Calculations on boundary diffusion of Ge in hcp Ru along the (10-12)[1-210] symmetric tilt boundary with DFT (r2SCAN) (remark: this method missed its lab check; may depend on the cell's width) yield a barrier to germanium migration by an interstitial or interstitialcy mechanism along [10-1-1] of 2.37 eV.